Computed values

At the PBEsol level, Al2 Ru1 (space group I4/mmm) (remark: doubtful: it relaxed to a cell whose proportions differ from the given one's by over 8%) shows a cell volume per atom of 13.7 Å3/atom.
According to PET-OMat-S (machine-learned potential), Rh8 Ti1 (space group I4/mmm) has a cell volume per atom of 14.2 Å3/atom.
At the PBEsol level, Bi2 Rh2 Sr1 (space group P2₁/m) shows a cell volume per atom of 23.7 Å3/atom.
According to MACE-MPA-0 (machine-learned potential), La9CoNi2Bi3 (space group P-3m1) has a cell volume per atom of 30.5 Å3/atom.